Simulation summary

Task: estimate the rev-vdW-DF2 result for the band of the Si-O stretch of OH bonded to Si (mixed with the bend of OH bonded to Si; motion of the slab's own bonds; 6 modes per cell) at the reacting site after the step Hf-O-H* + TiCl4 → Hf-O-TiCl3* + HCl (earlier: HfCl4 binds at O-H and loses Cl as HCl, then H2O replaces the grafted group's Cl with OH, releasing HCl (three times)) on alpha-cristobalite SiO2 (101) surface carrying 4.9 × 10¹⁴ single silanols/cm² (1.6 nm² surface cell) (remark: such values missed their lab check in r2SCAN+rVV10; the product may have lower forms).
Answer: harmonic wavenumber (intensity-weighted mean) 922 cm-1

Task: estimate the DFT-HSE06 result for Fe_Ga–In_Ga in monoclinic gallium oxide (charge +1, spin 2, on the Ga site with 6 O at a mean 2.00 Å and the Ga site with 6 O at a mean 2.00 Å, about C1 symmetry) (remark: the ground state is unsure).
Answer: net spin on all the Fe atoms 3.65 electrons, net spin on all the Ga atoms 0.04 electrons, net spin on all the In atoms 0.00 electrons and net spin on all the O atoms 0.31 electrons